According to r2SCAN, Cd6Te5Se (P31m) has a hole mass (harmonic mean over directions) of 0.251 m_e and a highest zone-centre vibration of the computed cell of 171.5 cm⁻¹.